| Compound | Space group | Case | Method | Distance from the Pb atom to its nearest neighbour, Te (charge +2) [Å] | Displacement of the Pb atom from the lattice site (charge +2) [Å] | Distance from the Pb atom to its nearest neighbour, Te (charge +1) [Å] | Displacement of the Pb atom from the lattice site (charge +1) [Å] |
|---|---|---|---|---|---|---|---|
| zinc-blende CdTe | F-43m | Pb on Cd's site | HSE | 2.88 | 0.05 | 2.96 | 0.02 |